First-principles data

With r2SCAN on r2SCAN+rVV10 geometries, we obtain for a Si atom (in H8NSi3; bonded to 3 H and N; one of 2 alike) of reacted trisilylamine (split into H8NSi3 (on O) and H (on Ga)) on amorphous InGaZnO₄ surface at a coverage of 6.9 OH per nm² (θ = 0.86 nm⁻²) (remark: one small patch, and a learned potential made the glass; the surface is metastable, as it has a lower form; other products may be lower) a Bader charge of Si (ground state) of 2.73 e, a Bader charge of Si (with the core hole, counting its charge) of 2.09 e, an adsorbate's gain of Bader electrons with the core hole (which overstates the charge transfer) of 0.10 and a range of the initial-state Si 2p3/2 shifts over the like atoms (highest less lowest) of 0.08 eV.
Calculations on C on O's site next to N on O's site in alpha-quartz SiO2 in P3221 (charge +1) with r2SCAN meta-GGA yield a Bader charge of Si (one atom 1.9 Å from the defect's centre) of 3.10 e, a Bader charge of Si (one atom 2.0 Å from the defect's centre) of 3.13 e, a Bader charge of Si (one atom 2.6 Å from the defect's centre) of 3.18 e, a Bader charge of O (one atom 2.6 Å from the defect's centre) of -1.60 e, a Bader charge of O (mean over 3 atoms 2.8 Å from the defect's centre) of -1.60 e and a Bader charge of Si (one atom 3.0 Å from the defect's centre) of 3.18 e.
With r2SCAN on r2SCAN+rVV10 geometries, we obtain for a Si atom (in F3Si; bonded to 3 F, and to Si of the surface) of reacted SiF4 (split into F3Si (on Si) and F (on Si)) on clean NiSi(010) surface (indexed in Pnma with b as the shortest axis) (θ = 0.89 nm⁻²) (remark: the thin slab distorts; the surface is metastable, as it has a lower form; other products may be lower) a Bader charge of Si (ground state) of 2.16 e, a Bader charge of Si (with the core hole, counting its charge) of 2.13 e and an adsorbate's gain of Bader electrons with the core hole (which overstates the charge transfer) of 0.76.
With r2SCAN meta-GGA, we obtain for silicon-site rhodium in β-trisilicon tetranitride in P6₃/m (net charge +1 e) a Bader charge of Si (mean over 2 atoms 3.2 Å from the defect's centre) of 3.08 e, a Bader charge of N (mean over 2 atoms 3.3 Å from the defect's centre) of -2.31 e and a Bader charge of N (mean over 2 atoms 4.0 Å from the defect's centre) of -2.30 e.
Calculations on a surface Si atom (bonded to 3 Co and 3 Si, and to O of the adsorbate; 0.1 Å below the adsorbate-free surface's top heavy atom) beside intact adsorbed H2O on (111)-oriented CoSi₂ with a bare surface ending in the atomic planes Si, Co, Si (θ = 0.91 nm⁻²) with r2SCAN on r2SCAN+rVV10 geometries yield a Bader charge of Si (ground state) of 0.82 e and a Bader charge of Si (with the core hole, counting its charge) of -0.06 e.
With r2SCAN on r2SCAN+rVV10 geometries, we obtain for a surface Si atom (bonded to 3 Si, and to Al of the adsorbate; level with the adsorbate-free surface's top heavy atom) beside the adsorbed product of the step Si-H* + AlMe3 → Si-AlMe2* + CH4 on Si(100)-(2×1), with one H on each dimer atom (coverage 0.85 per nm²) (remark: the product may have lower forms) a Bader charge of Si (ground state) of -0.44 e and a Bader charge of Si (with the core hole, counting its charge) of -1.57 e.
Calculations on a Si atom (bonded to 4 F, and to 2 Ru of the surface) of intact adsorbed SiF4 on clean RuAl(110) (θ = 1.00 nm⁻²) with r2SCAN on r2SCAN+rVV10 geometries (remark: partly dissociated, with a bond stretched by over 18%; at best metastable, as a reacted form is lower) yield a Bader charge of Si (ground state) of 2.47 e, a Bader charge of Si (with the core hole, counting its charge) of 2.17 e and an adsorbate's gain of Bader electrons with the core hole (which overstates the charge transfer) of 1.02.
Calculations on a Si atom (bonded to N and 3 C) of intact adsorbed SiMe3(NMe2) on Ru(0001), with a quarter layer of O in hcp hollows (2×2) (coverage 0.99 per nm²) with r2SCAN on r2SCAN+rVV10 geometries yield a Bader charge of Si (ground state) of 2.84 e.
Calculations on a Si atom (in SiH3; bonded to 3 H, and to 2 O of the surface) of reacted SiH3Cl (split into SiH3 (on Hf and O) and Cl (on Hf)) on OH-terminated m-HfO₂(1̄11) (terminal OH: 2.3 nm⁻², bridging OH: 2.3 nm⁻²) (θ = 0.76 nm⁻²) with r2SCAN on r2SCAN+rVV10 geometries (remark: other products may be lower) yield a Bader charge of Si (ground state) of 2.88 e, a Bader charge of Si (with the core hole, counting its charge) of 2.30 e and an adsorbate's gain of Bader electrons with the core hole (which overstates the charge transfer) of 0.43.
With r2SCAN on r2SCAN+rVV10 geometries, we obtain for a surface Si atom (bonded to H, Si and Ge, and to O of the adsorbate; level with the adsorbate-free surface's top heavy atom) beside reacted AlMe2(OiPr) (inserted into a surface Ge-Si bond) on (2×1)-reconstructed Si₀.₅Ge₀.₅(100) with each dimer atom capped by a single H (θ = 0.82 nm⁻²) (remark: one random arrangement of the alloy; other products may be lower) a Bader charge of Si (ground state) of 1.38 e and a Bader charge of Si (with the core hole, counting its charge) of 0.63 e.
With r2SCAN meta-GGA, we obtain for the oxygen vacancy in disilicon dinitride oxide in Cmc2₁ (net charge +2 e) (remark: the vacancy's electrons may be shared out unevenly) a Bader charge of Si (mean over 2 atoms 3.7 Å from the defect's centre) of 3.13 e.
With r2SCAN on r2SCAN+rVV10 geometries, we obtain for a surface Si atom (bonded to Si and 4 Ti, and to Al of the adsorbate; 0.2 Å below the adsorbate-free surface's top heavy atom) beside reacted AlMe2Cl (inserted into a surface bond) on bare C54-phase TiSi₂(001) (θ = 0.64 nm⁻²) (remark: the thin slab distorts; the surface is metastable, as it has a lower form; other products may be lower) a Bader charge of Si (ground state) of -0.92 e and a Bader charge of Si (with the core hole, counting its charge) of -1.42 e.
With r2SCAN meta-GGA, we obtain for Cl on C's site in 4H-SiC in P63mc (4H polytype, charge -1, on the C site with 4 Si at 1.88 to 1.90 Å, atom: Si with 3 C at 1.85 Å and 3 Si at 2.48 Å, 2.6 Å from the defect) a Bader charge of Si (ground state) of 1.87 e and a change in the Bader charge of Si (from the perfect crystal) of -0.86 e.
Calculations on an excess Si atom in non-crystalline Ti₃₈B₂₅N₃₇ (initial guess: largest voids, structure relaxed, mean across sites) with r2SCAN meta-GGA (remark: a learned potential made the glass) yield a Bader charge of Si (at rest) of 1.94 e, a Bader volume of Si (at rest) of 8.2 Å³, a magnetic moment of Si (at rest) of 0.0 μB and a distance from Si to its nearest atom (at rest) of 1.75 Å.
With r2SCAN meta-GGA, we obtain for an extra Si atom in amorphous Ta2N (relaxed from the largest voids, mean over sites) (remark: a learned potential made the glass) a Bader charge of Si (at rest) of -0.59 e, a Bader volume of Si (at rest) of 15.9 Å³, a magnetic moment of Si (at rest) of 0.0 μB and a distance from Si to its nearest atom (at rest) of 2.28 Å.